{"formula": "baddeleyite-type HfO2", "case": "hydrogen–oxygen defect pair (H_i–O_i), net spin 1 μB at charge -2 and 0 μB at charge -3, in a metastable form at charge -3", "xc": "hybrid DFT (HSE06)", "remark": "one charge is never the lowest (negative U); the pair isn't bound at some charges; one vibration describes it poorly; such barriers missed their lab check, and real ones can be far lower", "classical electron capture barrier at charge -2 from the configuration coordinate diagram [eV]": 1.15}
{"formula": "bixbyite Y2O3", "case": "yttrium-site vanadium, on the Y site with 6 O neighbours at a mean 2.28 Å, net spin 1 μB at charge +1 and 2 μB at charge 0", "xc": "hybrid DFT (HSE06)", "remark": "a real capture probably passes through an excited state; such barriers missed their lab check, and real ones can be far lower", "classical electron capture barrier at charge +1 from the configuration coordinate diagram [eV]": 0.70, "Marcus barrier height for electron trapping at the defect with charge +1 [eV]": 0.73}
{"formula": "β-Ga2O3", "sg": "C2/m", "case": "vacancy of Ga, on the Ga site with 4 O neighbours at a mean 1.84 Å, net spin 1 μB at charge 0 and 2 μB at charge -1, in a metastable form at charge 0", "xc": "DFT (r2SCAN)", "remark": "one charge is never the lowest (negative U); may be a broken-symmetry spin state; the carrier's state changes on the way, so the curve is extrapolated; from an extrapolated curve; such barriers missed their lab check, and real ones can be far lower", "classical electron capture barrier at charge 0 from the configuration coordinate diagram [eV]": 0.80}
{"formula": "wurtzite GaN", "case": "arsenic–fluorine defect pair (As_N–F_N), net spin 0 μB at charge +2 and 1 μB at charge +1, in a metastable form at charge +2", "xc": "HISS", "remark": "one charge is never the lowest (negative U); one vibration describes it poorly; such barriers missed their lab check, and real ones can be far lower", "classical hole capture barrier at charge +1 from the configuration coordinate diagram [eV]": 0.53}